Simulation summary

1. perovskite SrTiO3/BaTiO3 (111) superlattice, (m, n) = (1, 3) cation planes, relaxed to stress σ = 0, SG R3m, pc axes a ≤ b ≤ c, single domain, T = 0 K, const. strain: r²SCAN+rVV10 with PBEsol's Born charges and ε∞ (remark: this method missed its lab check; functionals disagree over twofold along one direction; the cell is polar, so this may be a frozen ferroelectric's response; omits the quantum motion that keeps real SrTiO3 non-polar) smallest eigenvalue of the static dielectric tensor 40.1, second-largest eigenvalue of the total (electronic + ionic) dielectric tensor 86.7, largest principal zero-frequency dielectric constant 87.1
2. perovskite SrTiO3 with 4 La for Sr and 4 Ga for Ti in 8 formula units, one quasi-random cell, stress-free, space group P1, pseudocubic axes a ≤ b ≤ c, single domain at 0 K and fixed strain: GGA-PBEsol (remark: the same calculation in r2SCAN+rVV10 missed its lab check; the cell is polar, so this may be a frozen ferroelectric's response; omits the quantum motion that keeps real SrTiO3 non-polar) smallest eigenvalue of the static dielectric tensor 51.1, second-largest eigenvalue of the total (electronic + ionic) dielectric tensor 67.0, largest principal zero-frequency dielectric constant 77.1